HgYAuGa (F-43m); GGA-PBEsol; lowest zone-center optical phonon frequency (negative if imaginary) 86.84 cm-1
ordered AlSb0.25P0.75 (P2_1); r²SCAN; lowest zone-center optical phonon frequency (negative if imaginary) 87.51 cm-1
LaNiO2 (P4/mmm), -1% biaxial strain in the (100) plane; HSE (remark: doubtful); lowest zone-center optical phonon frequency (negative if imaginary) -134.9 cm-1
Pd3Cd (Pm-3m); r²SCAN; lowest zone-center optical phonon frequency (negative if imaginary) 128.3 cm-1
Sb3Se2 (R-3m), -3.6% biaxial strain in the (0001) plane, other dimensions held; DFT-LDA; lowest zone-center optical phonon frequency (negative if imaginary) 58.93 cm-1
CsNaS (P-6m2); vdW-DF3-opt1; lowest zone-center optical phonon frequency (negative if imaginary) 78.63 cm-1
ordered Ba0.5Sr0.5AgP (P-3m1), -3.6% biaxial strain in the (0001) plane; PET-MAD-S 1.6 (machine-learned potential); lowest zone-center optical phonon frequency (negative if imaginary) 79.52 cm-1
fluorite-type PtSn2; HSE; lowest zone-center optical phonon frequency (negative if imaginary) 130.7 cm-1